[DD-r2SCAN] Ge-I, phosphorus substitutional paired with a phosphorus substitutional, net spin 0 μB at charge +2 and 1 μB at charge +1 (remark: the pair isn't bound at some charges; from an extrapolated curve; such values missed their lab check): E(q = +1, R_eq of q = +2) − E(q = +1, R_eq of q = +1) = 0.33 eV, electron–phonon coupling strength (Huang–Rhys factor) in charge state +1, from the geometry of charge state +2 = 21
[DD-PBE0 on HSE06 geometries] cubic In2O3, carbon on the oxygen site paired with fluorine on the oxygen site, charge 0, spin 1/2, about C1 symmetry, nucleus: O with 4 In at 2.13 to 2.22 Å, 3.42 Å from the atom with the most spin (remark: this charge is never the stable one): isotropic ¹⁷O hyperfine constant A_iso = -10.5 MHz, anisotropic ¹⁷O hyperfine coupling constant b (A∥ = a + 2b) = -5.00 MHz, ¹⁷O quadrupole coupling constant = 1.39 MHz, Voronoi spin population of the atom = 0.030 electrons
[transition-state theory on PBEsol] lone S ad-atom on Mo(211) (remark: the same calculation in r2SCAN+rVV10 missed its lab check on barriers; the prefactor is assumed, and may be tenfold off): Γ_hop per path in the easiest direction at 25 °C = 6.2e+06 s⁻¹, Γ_hop per path in the easiest direction at 100 °C = 1.2e+08 s⁻¹, Γ_hop per path in the easiest direction at 250 °C = 4.1e+09 s⁻¹, Γ_hop per path in the easiest direction at 400 °C = 3.1e+10 s⁻¹
[r2SCAN+rVV10] α-cristobalite SiO2(101) with 4.9 NH2 per 100 Å², etch step (*O)SiF3 + HF(g) + H2O(g) → *OH + H2O(g) + SiF4(g) (HF breaking the last Si-O back bond, with H2O as the proton's relay; once the site has reacted with 2 HF), 1.63 nm² cell (remark: the saddle covers only a later part of the step; the surface is metastable, as it has a lower form): change Δp in the outward component of the cell's electric dipole moment from the starting surface to the activated complex = -0.52 e Å
[HSE06 on r2SCAN geometries] SiC [F-43m], interstitial He at the Si-core 90° Lomer dislocation, Burgers vector 1/2⟨110⟩, line along ⟨110⟩, glide plane (001), core structure: 5/7 ring, one defect per 12.3 Å of line (remark: the same calculation in r2SCAN missed its lab check in Si; the crystal between the cell's cores is strongly sheared): segregation energy to the dislocation with E_F at VBM + 0.34 eV, sign chosen so that positive means attraction = 1.47 eV, segregation energy to the dislocation with E_F at VBM + 2.18 eV, sign chosen so that positive means attraction = 1.47 eV
[ωB97M-V/SMD//B3LYP-D4] the second transition state in the aqueous cleavage of the Si-O bond of Si(NH2)3-OSiH3 (a cluster model of silicon oxynitride) by H2PO4⁻, 3 further explicit waters, etchant at 1 mol/L, associative path; at this point: H transfer: Si-O WBO (bond to leaving group) = 0.69, IAO charge on the central Si atom = 1.78 e, charge of the departing O atom in the intrinsic atomic orbital basis = -1.01 e
[B3LYP-D4/C-PCM] SiF3–CH2OH in an aqueous environment, before any attack on the bond shown by the dash: d(Si–C) for the bond to the leaving group = 1.845 angstrom
[harmonic transition-state theory on RPBE//rev-vdW-DF2] reaction chd* → cyclo[CH2CHCHCHCHCH]* + H* on Ru(0001) precovered with 4.9 C2H5 per nm², 1.02 nm² cell, chd: 1,3-cyclohexadiene (remark: the layer has a lower arrangement that the search missed; the layer rearranges into a higher form than its reference, and a lower one may exist; the search may have missed a lower arrangement of the layer; may be too fast, as any rise to the separated fragments isn't counted; the reactant is unbound in this method, so this means little): log10 of the forward rate coefficient in s⁻¹ at 200 °C = 10.5, log10 of the forward rate coefficient in s⁻¹ at 300 °C = 11.0, log10 of the forward rate coefficient in s⁻¹ at 400 °C = 11.3
[r2SCAN] C [Fd-3m], O on C's site next to a vacancy of C, net spin 2 μB at charge 0 and 3 μB at charge -1 (remark: a lower electronic state was found; the spin is unsure; the carrier changes its orbital on the way; from an extrapolated curve; such barriers missed their lab check, and real ones can be far lower): height of the crossing point above the initial-state minimum in the configuration coordinate diagram, hole capture at q = -1 = 0.37 eV
[r2SCAN with HSE06 band edges] Al7BN8 [Cm], Li on B's site, an ordered alloy, with the pure elements as reservoirs (remark: not converged with the cell's size; not checked against measurements): midgap formation energy = 0.40 eV, defect charge state q (E_F at midgap) = -2 e
[PBEsol on HSE06 geometries] θ-Al2O3, magnesium on the aluminum site paired with an oxygen monovacancy, charge 0, spin 1/2, on the O site with 3 Al at a mean 1.83 Å and the Al site with 6 O at a mean 1.93 Å, about C1 symmetry, nucleus: O with 3 Al at 1.74 to 1.89 Å, 1.74 Å from the atom with the most spin, the lower in isotropic coupling's size of 2 such (remark: this charge is never the stable one): isotropic ¹⁷O hyperfine constant A_iso = -29.8 MHz, anisotropic ¹⁷O hyperfine coupling constant b (A∥ = a + 2b) = -5.95 MHz, ¹⁷O quadrupole coupling constant = 3.80 MHz, Voronoi spin population of the atom = 0.039 electrons
[rev-vdW-DF2] atomic nitrogen on the bare Ni(100) surface, coverage 1.04 per nm² (remark: the same calculation in r2SCAN+rVV10 missed its lab check): adsorption energy E_ads (negative = exothermic) = -6.32 eV, E_ads (vs. ½ N2) = -1.16 eV
[LAK with a full core hole on r2SCAN geometries] amorphous InGaZnO4, O atom (neighbours Ga at 1.84 Å (which has 4 O), Zn at 2.02 Å (4 O), In at 2.11 Å (5 O); 3.22 Å from the defect) at an O vacancy (charge +2; the missing O was bonded to 4 Zn; nearest metals Zn at 2.3 Å, Zn at 2.4 Å, Zn at 2.4 Å, Zn at 3.3 Å and Zn at 3.4 Å), 1 eV broadening, energy scale calibrated to ZnO's measured peak (remark: not checked against measurements; a learned potential made the glass): σ_peak (O K-edge absorption, 1st of 3 peaks) = 1.51 Mb, O K-edge XANES peak height (absolute cross section, 2nd of 3 peaks) = 0.52 Mb, O K-edge NEXAFS cross section at the 3rd of 3 maxima = 0.56 Mb
[DD-RSH-CAM] ordered Ga0.75Al0.25P [P-43m], sodium on the gallium site, an ordered alloy: ZPL of the conduction-band-to-defect transition (initial charge state -1) = 1.51 eV, relaxation energy for electron capture in charge state -1 = 0.34 eV, mean phonon energy of the q → q − 1 electron-capture transition with q = -1 = 30 meV, Huang–Rhys factor S (lower bound, electron capture, q = -1) = 11.5, classical activation energy for non-radiative electron capture by a centre of charge -1 = 0.98 eV, E_em (radiative e⁻ capture, initial charge -1) = 1.16 eV
[HSE06 on r2SCAN+rVV10 geometries] GaN with dual cation substitution by Zn (25%) and Mo (8.33%) in the layered-hexagonal (h-BN-type) phase, layers held planar, stress-free, one quasi-random Ga32Zn12Mo4N48 cell (remark: not checked against measurements; an electronic state is unsure): ΔE_VBM with respect to the wurtzite phase (aligned at anion sites) = -0.19 eV, CBM offset from the wurtzite phase with alignment at the anions = -0.05 eV
[r2SCAN] CdTe [F-43m], silver interstitial at the Cd-core 30-degree Shockley partial, Burgers vector 1/6⟨112⟩, line along ⟨110⟩, glide plane (111), core structure: glide set, unreconstructed, one defect per 18.5 Å of line (remark: this method missed its lab check in Si; includes the potential of a charged line, which depends on the cell): segregation energy to the dislocation with E_F at VBM + 0.36 eV, sign chosen so that positive means attraction = -0.17 eV, segregation energy to the dislocation with E_F at VBM + 1.12 eV, sign chosen so that positive means attraction = 0.62 eV
[harmonic transition-state theory on r2SCAN+rVV10//rev-vdW-DF2] reaction Rh(C2H4)2(Cp)* → Rh(cyclo[CCHCHCHCH])(C2H4)2* + H* on Rh(111) precovered with 7.6 CO per nm², 1.57 nm² cell (remark: the same calculation in rev-vdW-DF2 missed its lab check on clean surfaces' barriers; any barrier to entering the layer is left out; the slab's lower magnetic state isn't used; may be too fast, as any rise to the separated fragments isn't counted): log₁₀ of the reaction probability per gas-surface collision at 300 °C, without blocking by the layer = 0.0
[r2SCAN with HSE06 band edges] ferroelectric LiNbO3 [R3c], interstitial argon atom, in the growth that favours it most, with chemical potentials relative to the elements of 0 eV for Ar (remark: a lower state may be missing; the guest may have taken a host atom's site; not checked against measurements): formation energy in the +4 charge state with the Fermi level at the valence band maximum = -1.94 eV, formation energy in the +3 charge state with the Fermi level at the valence band maximum = -0.61 eV, formation energy in the +2 charge state with the Fermi level at the valence band maximum = 0.92 eV, formation energy in the 0 charge state with the Fermi level at the valence band maximum = 4.67 eV, midgap formation energy = 4.67 eV
[HSE06 ΔSCF on r2SCAN+rVV10 geometries] pristine GaN (10-10) facet, surface Ga atom (bonded to 3 N, and to W of the adsorbate; 0.1 Å above the adsorbate-free surface's top heavy atom) beside reacted W(CO)6 (split into C6O5W (on Ga and N) and O (on Ga)), coverage 1.01 per nm² (remark: its lab check passed, but had no case like this; other products may be lower): ΔBE(Ga 2p3/2) vs. the substrate peak = 0.73 eV
[HSE06 on r2SCAN geometries] amorphous indium gallium oxide with an atomic In:Ga ratio of 1:5, Ga atom (bonded to 5 O; 3.89 Å from the defect) at an O vacancy holding one H (charge +1; as H on metal; the missing O was bonded to 3 Ga; nearest metals Ga at 1.9 Å, Ga at 2.2 Å, Ga at 2.5 Å, Ga at 3.4 Å and Ga at 3.4 Å) (remark: such values missed their lab check; a learned potential made the glass; includes a lasting rearrangement of the glass): NQCC C_Q for Ga-71 = 21.5 MHz
[r2SCAN+rVV10//rev-vdW-DF2] reaction Co(Me-amd)2* + H* → Co(Me-amd)* + HMe-amd* on Co/Si-terminated CoSi2(110), HMe-amd: N,N'-dimethylacetamidine, Me-amd: N,N'-dimethylacetamidinate (remark: this method puts whole depositions too far uphill): ΔE of reaction with adsorbates at infinite separation = -2.14 eV
[DD-PBE0 on HSE06 geometries] beta-Si3N4 [P63/m], antisite silicon on the nitrogen sublattice paired with titanium on the silicon site, charge 0, spin 1/2, on the N site with 3 Si at a mean 1.73 Å, about Cs symmetry, nucleus: Si with 4 N at 1.71 to 1.75 Å, 3.62 Å from the atom with the most spin, mean of 2 alike (remark: the isotropic part lacks core polarization): isotropic HFCC of ²⁹Si = -4.93 MHz, ²⁹Si anisotropic hyperfine parameter b (with A∥ = a + 2b) = -0.50 MHz
[r2SCAN + harmonic transition-state theory] TaN [P-6m2], Cl_{i} migration, at rest Cl takes a site of N and pushes that atom out, in the slowest direction, within the (001) plane (remark: not checked against measurements; the small cell strains the interstitial, raising its energy; the small cell strains the saddle, raising its energy; a lower path may have been missed; most of the impurity would be trapped at vacancies, so a measured diffusivity would be lower; reaching this path from the most stable site may cost more): log10 diffusivity (m²/s, T = 100 °C) = -68.6, log10 diffusivity (m²/s, T = 400 °C) = -41.0, log10 diffusivity (m²/s, T = 800 °C) = -28.2, apparent activation energy of the diffusion coefficient at 400 °C = 4.59 eV, log10 of the diffusion pre-exponential factor D_0 (m²/s) at 400 °C = -6.6
[HSE06] tetragonal rutile SnO2, zinc on the tin site paired with an oxygen monovacancy, in its lowest form at each charge (remark: the supercell may bias an open shell's anisotropy; not checked against measurements): (+2/+1) charge transition level above the VBM at -1.5% hydrostatic volume change = 0.493 eV, (+2/+1) charge transition level above the VBM at +1.5% hydrostatic volume change = 0.511 eV, thermodynamic transition level ε(+2/+1) relative to the valence band maximum under +2% biaxial strain in the (001) plane = 0.384 eV, CTL (+2/+1) from the valence band edge at -1% strain, [100] uniaxial loading, most favourable orientation = 0.545 eV, CTL (+2/+1) from the valence band edge at +1% strain, [100] uniaxial loading, most favourable orientation = 0.517 eV
[r2SCAN+rVV10 with HSE06 band edges] ordered AlSb0.5As0.5 [P-4m2], interstitial manganese atom, an ordered alloy (remark: a lower state may be missing; such peaks were too low in GaN): PL peak position for radiative hole capture by the +1 charge state = 0.58 eV
[RPBE on r2SCAN geometries] Ni3Si [Pm-3m], Cr in solid solution, rich limits set by the pure elements or spontaneous vacancies, ignoring other compounds (remark: the same calculation in r2SCAN missed its lab check; this route is in doubt): equilibrium E_a for Ni-vacancy-assisted diffusion from the ground-state site, Ni-rich = 2.76 eV, Q (V_Ni mechanism, equilibrium, Si-rich, from the most stable site) = 1.72 eV
[r2SCAN+rVV10] single Ca atom on freestanding 1T-HfSe2 monolayer with one Se vacancy in the top Se layer, where it lands from above, in a periodic sheet of 47 atoms (remark: the spin state depends on the k-mesh): E_HOMO − E_vac (atom side) = -4.26 eV, LUMO energy relative to the vacuum level on the atom's side = -4.16 eV
[PBEsol] hydroxylated monoclinic HfO2(-111), with 2.3 terminal OH and 2.3 bridging OH per nm², band of the rock of CH2 bonded to Al and C (mixed with the Al-O stretch of OH bonded to Al and Hf; bend of OH bonded to Al and Hf; the higher in wavenumber of 2 such; one mode per cell) at the reacting site after the step O-H* + AlEt3 → O-AlEt2* + C2H6, 1.3 nm² cell (remark: not checked against measurements; the product may have lower forms): infrared intensity per cell for polarization perpendicular to the surface = 36 km/mol
[ωB97X-D3(BJ)] Ta(NH2)Br4 + NH3 → Ta(NH2)2Br3 + HBr protolysis transition state in the gas phase, singlet path, step 1 of 2: scissile Ta–Br bond distance = 3.75 angstrom, Mayer bond order of the Ta–Br bond broken in the reaction = 0.19, scissile H–N bond distance = 1.05 angstrom, Mayer bond order of the H–N bond broken in the reaction = 0.85, tantalum–nitrogen distance for the bond that the reaction forms = 2.25 angstrom, MBO(Ta–N) for the bond formed during the reaction = 0.57
[ωB97M-V/SMD//B3LYP-D4] the aqueous reaction H2O + GeF2(OH)(SiH3) → GeF2(OH)2 + SiH4, undissociated molecules at 1 mol/L in pure water, no explicit solvent (remark: checked against only a few measurements): free energy of reaction ΔG_r (T = 25 °C) = -9.3 kJ mol⁻¹, Δ_rE (electronic) = 5.8 kJ mol⁻¹
[HISS] Si dangling bond (backed by three Si) with added Br near the interface of SiO2 on Si0.75Ge0.25(001) strained to Si, 0.8 Å into the Si0.75Ge0.25 from interface 2 (remark: one site in one model; the site was built around H, so may be tight; a lower structure may be missing; not checked against measurements): ΔE(passivation) with Br2 molecules as the source or sink of atoms, for ε_F at midgap in Si0.75Ge0.25 (negative values exothermic) = -1.40 eV, passivation energy E_pass (HBr in, 1/2 H2 out, negative = exothermic) at midgap Fermi level of Si0.75Ge0.25 = -0.84 eV
[PBEsol] cubic InP [F-43m], interstitial tantalum atom, in the lowest form on its migration path (remark: the same calculation in r2SCAN missed its lab check): lowest of the three principal elastic dipole components, charge +4, Fermi level pinned to the VBM (positive = lattice dilation) = 13.1 eV, second-largest principal value of the elastic dipole tensor P_ij at q = +4 with the Fermi level at the valence band edge (positive sign for expansion) = 13.1 eV, P_max(q = +4, E_F = E_VBM), largest eigenvalue of the elastic dipole tensor (positive = expansion) = 15.5 eV